Simulation summary

OSG (SiCOH) with two methyl groups per three Si atoms (modeled as Si₂₇C₁₈O₄₅H₅₄), reaction Si-O + NH3 → Si-NH2 + H-O of one molecule with one Si-O bond, one bond chosen as representative, 1.61 Å long, coordination 4 O at the attacked Si and 2 Si at the leaving O, angle at that O 145° by transition-state theory on r2SCAN+rVV10 (remark: not checked against measurements; the glass is a bond-switching model; no tunnelling or back reaction) -> log10 of the pre-exponential factor in s⁻¹ at 25 °C, including the zero-point contribution 12.6, common logarithm of the rate constant in s⁻¹ at T = 400 °C, given a molecule neighboring the bond -3.2, log10 of the rate in s⁻¹, normalized per bond, at the equilibrium gas loading for 1 bar and 400 °C -6.8, log10 of the pre-exponential factor in s⁻¹ at 400 °C, including the zero-point contribution 11.7, common logarithm of the rate constant in s⁻¹ at T = 900 °C, given a molecule neighboring the bond 2.9, log10 of the rate in s⁻¹, normalized per bond, at the equilibrium gas loading for 1 bar and 900 °C -1.5
a-InGaZnO (In:Ga:Zn = 2:1:1), Zn atom (bonded to 4 O at 1.86 to 2.00 Å), melt-quench model no. 4, without defects by r2SCAN meta-GGA (remark: such values missed their lab check; a learned potential made the glass) -> C_Q(⁶⁷Zn) -23.8 MHz, asymmetry parameter of the nuclear quadrupole interaction 0.89
Lu/Nb co-doped tetragonal ZrO₂ (P42/nmc) with 3.12% Lu and 3.12% Nb on the cation sites, 0 GPa, Zr₃₀LuNbO₆₄ quasirandom supercell, single configuration by GGA-PBEsol (remark: the same calculation in r2SCAN+rVV10 missed its lab check) -> ΔE vs. Pca2_1 22.8 meV per formula unit
gas-phase reaction CH3C(O)CHCO → OCCHCO + CH3 by a collision-limit estimate on ωB97M-V//PBE0-D3(BJ) with Lindemann falloff (remark: not checked against measurements) -> log10 of the upper limit to the rate constant in s⁻¹ at 300 °C in 100 Pa of N₂ -13.6
Zn-substituted Σ5 (310)[001] STGB (Al site) of CsCl-type RuAl, solute coverage of 3.55 nm⁻² by PBEsol + Landauer transport (remark: the same calculation in r2SCAN missed its lab check on pure metals' clean boundaries; may not be converged) -> solute-induced increase in specific grain boundary resistance 0.1 fΩ m², specific resistance 2.34 fΩ m², R̄ 75.5 %, Landauer G/A 0.3221 ×10¹⁵ S/m²
bond scission in adsorbed SiI₂OC(CH₃)(CHC(CH₃)(O)) yielding the adsorbates SiIOC(CH₃)(CHC(CH₃)(O)) and I on the Si-terminated (011) facet of PtSi (cell edges b < a < c) by r2SCAN+rVV10//rev-vdW-DF2 (remark: not checked against measurements) -> energy change of the surface reaction, each species adsorbed on its own -0.55 eV
MoO₂I/Mo₃Si(110) (Si-terminated) by optB88-vdW//rev-vdW-DF2 (remark: the same calculation in rev-vdW-DF2 missed its lab check) -> chemisorption or physisorption energy (negative if bound) -4.65 eV, formation energy taking Mo(s), HI(g), H₂O(g) and H₂(g) as the reference states -3.21 eV
ZnF* → Zn* + F* on Ru(0001) by harmonic transition-state theory on rev-vdW-DF2 (remark: this method missed its lab check on barriers) -> log10(k_f/s⁻¹) at 200 °C 8.5, log10(k_f/s⁻¹) at 300 °C 9.1, log10(k_f/s⁻¹) at 400 °C 9.6, log₁₀(k_−1/s⁻¹), reverse step, per site with θ = 1 for each reacting adsorbate, T = 300 °C 10.8
amorphous In-Ga-Zn oxide (In:Ga:Zn = 1:3:2), O atom (bonded to 3 Ga at 1.85 to 1.97 Å), defect-free, quenched sample 3 by LAK on r2SCAN geometries (remark: such values missed their lab check; a learned potential made the glass) -> nuclear quadrupole coupling constant C_Q of ¹⁷O 5.30 MHz
polar orthorhombic (Pca21) Hf₀.₅Zr₀.₅O₂ with Gd on 12.5% of the cation sites and compensating vacancies on 3.12% of the O sites, film orientation (001), biaxial strain +2%, alloy model: one Hf₁₄Zr₁₄Gd₄O₆₂ SQS, domain state: single, tensor axes: 1 = long axis, 3 = P direction from the fluorite reference by GGA-PBEsol (remark: not checked against measurements) -> second-order elastic constant C44 68 GPa, second-order elastic constant C55 49 GPa, second-order elastic constant C66 82 GPa
Si-terminated bare CoSi₂(111) surface (outermost trilayer Si-Co-Si), C atom (bonded to 3 H and Al; one of 2 alike) of intact adsorbed AlMe2(OiPr), adsorbed at a surface density of 0.91 × 10¹⁴ per cm² by PBEsol ΔSCF on r2SCAN+rVV10 geometries (remark: its lab check passed, but had no case like this; at best metastable, as a reacted form is lower) -> Fermi-referenced C 1s XPS binding energy calibrated to a single measured peak 282.81 eV
monoclinic zirconia, Zr self-interstitial, charge +1, spin 1/2, about C1 symmetry, nucleus: O with 5 Zr at 2.16 to 2.44 Å and 1 O at 2.45 Å, 2.44 Å from the atom with the most spin by DD-PBE0 on HSE06 geometries -> isotropic ¹⁷O HFCC -10.2 MHz, ¹⁷O anisotropic hfi parameter (A∥ − a)/2 -0.87 MHz, quadrupolar coupling constant χ of oxygen-17 -2.25 MHz, net spin within the atom's Voronoi cell 0.009 electrons
a-SiO₂ slab with 4.1 surface OH per nm², full inhibitor layer of (dimethylamino)dimethyl(3,3,3-trifluoropropyl)silane (bound by SiMe2(C2H4CF3)(NMe2) + H* → SiC5H10F3* + C2H7N), grafting density 2.1 molecules/nm², 1.45 nm² simulation cell by r2SCAN+rVV10 (remark: this method missed its lab check on layers' densities and losses; one patch of a glass that a learned potential made; the slab has a lower form) -> total reaction energy of the layer divided by its number of molecules -1.15 eV, ΔE for re-adding the most weakly bound molecule to the layer -1.19 eV
alpha-alumina, substitutional N on the O site, q = -1, defect density 1×10²⁰ cm⁻³, without phonon-carrier scattering, orientational average by PBEsol (partly with r2SCAN force constants) + T-matrix and Boltzmann transport (remark: the same calculation in r2SCAN missed its lab check on dopants that give free carriers; the defect's scattering is probably a little low) -> lattice thermal conductivity κ_L at 300 K for a boundary mean free path of 20 nm 12.2 W/(m K), lattice thermal conductivity κ_L at 300 K for a boundary mean free path of 100 nm 20.4 W/(m K), lattice thermal conductivity κ_L at 300 K for a boundary mean free path of 1000 nm 30.0 W/(m K)
Re at the bcc Mo Σ13 (431)[-111] symmetric tilt boundary, segregation site: most compressed Mo, boundary area per solute atom = 1.01 nm² by r2SCAN meta-GGA (remark: this method missed its lab check) -> impurity segregation energy with respect to the substitutional position in bulk Mo (negative = attractive) -0.36 eV
F in place of one Ti atom 4.2 Å below the TiN(100) surface, F relaxes off the site by BEEF-vdW on rescaled rev-vdW-DF2 geometries (remark: the same calculation in rev-vdW-DF2 missed its lab check on pure metals; run without spin, though it may be magnetic) -> substitution energy of F for Ti (F referenced to gas-phase HF minus ½ H₂, Ti to solid Ti) 5.98 eV